Computed values

| crystal | case | method | remark | Q_Bader of F (ground state) [e] | range of initial-state F 1s core-level shifts among like atoms (max − min) [eV] |
|---|---|---|---|---|---|
| adsorbate-free Pt(111) | F atom (in F5Mo; bonded to Mo; one of 5 alike) of the adsorbed product of the step MoF6 → MoF5* + F*, adsorption density 0.94 nm⁻² | r²SCAN on r²SCAN+rVV10 geometries | the program warned about the relaxation's electronic state; the product may have lower forms | -0.52 | 0.19 |